Calculations on Ti at an interstitial site near the interface between (001)-oriented silicon and its SiO₂ overlayer in model 2 (1.0 Å into the Si from interface 1, bonded to 3 O + 1 Si at charge +2, bonded to 3 O + 1 Si at charge -1) with TASK (remark: one site in one model; not converged with the cell's size) yield a defect effective U parameter centered on charge state +1 of 1.57 eV.
Calculations on the adsorbed product of the step H2O → OH* + H* (H2O dissociates at a bond to H) on adsorbate-free Cu(110) (at a coverage of 0.93/nm²) with r2SCAN on r2SCAN+rVV10 geometries (remark: the product may have lower forms) yield a surface work function in the presence of the adsorbate of 4.68 eV.
Calculations on an ordered monolayer of the thiol C11H22S (R-SH → RS* + ½ H2, R = undec-10-enyl) on bare Ir(111) (5.24 molecules per nm², 1 per cell) with r2SCAN+rVV10 on rev-vdW-DF2 geometries (remark: not checked against measurements; a thicker slab probably binds a little more strongly) yield a SAM formation energy per molecule vs the unfunctionalized surface and gas-phase precursor (negative if exothermic) of -2.48 eV.
With DD-r2SCAN, we obtain for Zn on the Si site in 3C-CSi (F4̄3m) (spin state with total moment 1 μB for defect charge -1 and 0 μB for defect charge -2) a (-/2-) CTL above the VBM of 1.50 eV and a (-/2-) CTL below the CBM of 1.11 eV.
With r2SCAN+rVV10 on rescaled rev-vdW-DF2 geometries, we obtain for Ni(111) (FM state) with Ag on one Ni site 4.0 Å deep (remark: the same calculation in rev-vdW-DF2 missed its lab check on pure metals) an E_f(Ag_Ni) vs. solid Ag and FM bulk Ni of 1.35 eV.
Calculations on Nb on Zr's site next to interstitial H in monoclinic ZrO2 (P21/c) (charge -1, spin 1/2, about C1 symmetry, nucleus: O with 3 Zr at 2.09 to 2.25 Å, 1 H at 2.16 Å and 1 Nb at 2.18 Å, 2.18 Å from the atom with the most spin) with HSE06 yield a ¹⁷O A_iso of 3.81 MHz, an anisotropic part b of the ¹⁷O hyperfine interaction (A∥ = a_iso + 2b) of -2.89 MHz, an electric quadrupole interaction constant eQV_zz/h of O-17 of -1.45 MHz, an electric field gradient asymmetry parameter of 0.68, a spin-up minus spin-down electron count in the atom's Voronoi cell of 0.025 electrons and a p contribution to the site's PAW-sphere spin magnetisation of 0.003 electrons.
With PBEsol ΔSCF on r2SCAN+rVV10 geometries, we obtain for an S atom (bonded to H and C, and to 2 Co of the surface) of intact adsorbed PhSH on adsorbate-free Co(0001) (at a coverage of 1.19/nm²) (remark: not checked against measurements; at best metastable, as a reacted form is lower) a core-level S 2p3/2 binding-energy shift (relative to S bonded to H and C in gaseous PhSH, after adding the adsorbate-free surface's work function) of -0.39 eV.
Calculations on Cd on Ga's site next to F on N's site in wurtzite GaN (P63mc) (charge 0, spin 1/2, about C1 symmetry, nucleus: F with 2 Ga at 1.96 Å and 1 Cd at 2.36 Å, part of the defect, 2.48 Å from the atom with the most spin) with r2SCAN on HSE06 geometries (remark: this charge is never the stable one) yield a spin-up minus spin-down electron count in the atom's Voronoi cell of 0.116 electrons.
Calculations on an O atom (in a molecule with no bond to the surface; bonded to H and C; donating an H bond to O) of intact adsorbed 2,2,6,6-tetramethyl-3,5-heptanedione (enol) on α-cristobalite SiO2(101) with 2.4 OSiMe3 and 2.4 OH per nm² (coverage 0.61 per nm²) with HSE06 ΔSCF on r2SCAN+rVV10 geometries (remark: its lab check passed, but had no case like this; one of several forms of this termination) yield a binding energy Eb of the oxygen 1s level with respect to the vacuum level of the surface without adsorbates (calibrated to one measured line) of 538.28 eV and an O 1s core-level shift with respect to the substrate line of 1.05 eV.
With GGA-PBEsol, we obtain for the band of the bend of SiH bonded to three Si (2 modes per cell) at the reacting site after the step PH3(g) → PH2* + H* (at the two atoms of one dimer (bare Si and bare Si)) on clean Si0.75Ge0.25(001)-2×1 (2.4 nm² cell) (remark: the product may have lower forms) an intensity-weighted centroid of the harmonic frequencies of 588 cm⁻¹.
With r2SCAN+rVV10, we obtain for the band of the rock of CH3 bonded to Si (mixed with the antisymmetric Si-C stretch of CH3 bonded to Si; the 2nd highest in wavenumber of 3 such; 2 modes per cell) at the reacting site after the step SiMe3(NMe2) → SiMe3* + NMe2* on clean p(2×2)-reconstructed Ge(100) surface with asymmetric dimers (computational cell 1.3 nm² in area) (remark: the product may have lower forms) a harmonic frequency ω of the band's lowest-frequency mode of 744 cm⁻¹ and a ν̃_harm of the band's highest-wavenumber component of 752 cm⁻¹.
With r2SCAN+rVV10, we obtain for anatase-type TiO₂ with 1 Zn on the Ti sublattice and 1 Zn in interstitial positions per 16 formula units (stress-free Pmm2 phase, lowest-energy configuration sampled) (remark: not checked against measurements; functionals give different space groups) an average length of the bonds to zinc of 2.018 angstrom, a shortest Zn–ligand distance of 1.983 angstrom, an effective coordination number (ECN) of zinc of 5.1, an average length of the bonds to titanium of 1.946 angstrom, a shortest Ti–ligand distance of 1.842 angstrom and an effective coordination number (ECN) of titanium of 5.8.